Calculated properties

We ran r²SCAN on a Ga atom (bonded to 4 O at 1.76 to 1.89 Å) in InGaZnO₄ (amorphous, low density, 4.75 g/cm³) (non-defective cell, melt-quench realization 5) (remark: such values missed their lab check; a learned potential made the glass; the sign means little, as η is near 1) and found that its C_Q(⁷¹Ga) is -26.2 MHz and its EFG asymmetry parameter η is 0.99.